Crystal	Case	Theory	Remark	Result
a Si dangling bond (backed by two Si and one O) near the interface of HfO2 on Si(001)	0.6 Å into the Si from interface 2, the lower (001) face of Si against HfO2, total charge 0, reaction: among the atoms of Si-F + H2O, a step that breaks Si-F, Hf-O, O-Hf, Hf-O and O-H and forms Si-O, O-Hf, O-H, Hf-F and Hf-O	RPBE	one path at one site in one model; a more direct path may be much lower; an end point may not be fully relaxed; not checked against measurements	energy at the top of the reaction barrier, taking the isolated uncharged passivated site plus H2O in vacuum as zero 1.66 eV
Si0.5Ge0.5(001)/SiO2 interface with Si0.5Ge0.5 pseudomorphically strained to Si	Si dangling bond (backed by two Si and one Ge, a centre of the Pb family) near the interface, 0.9 Å into the Si0.5Ge0.5 from interface 1, total charge 0, reaction: Si-H + H2O → Si-OH + H2	HSE06 hybrid DFT	one path at one site in one model; not checked against measurements	energy at the top of the reaction barrier, taking the isolated uncharged passivated site plus H2O in vacuum as zero 1.64 eV; final-state energy relative to the isolated neutral passivated site and gas-phase H2O -0.19 eV